DFT results

- Ag2Al (Cm): r2SCAN shear modulus μ 38.3 GPa, modulus of elasticity 103 GPa, Poisson ratio 0.34, volumetric mass density 8.10 g/cm^3, bulk modulus (K) 107 GPa, universal anisotropy index A^U 0.14 [experimental value: Ag2Al (Mg type (hP2), P63/mmc): density 8.12 g/cm³]